Calculated properties

CH3CH2CH2CH3* on Si-terminated Mo3Si(110)
functional: optB88-vdW//rev-vdW-DF2
remark: the same calculation in rev-vdW-DF2 missed its lab check on binding energies
harmonic-oscillator adsorption free energy at 10 Pa, 200 °C: 0.64 eV
harmonic-oscillator adsorption free energy at 10 Pa, 300 °C: 0.87 eV
harmonic-oscillator adsorption free energy at 10 Pa, 400 °C: 1.10 eV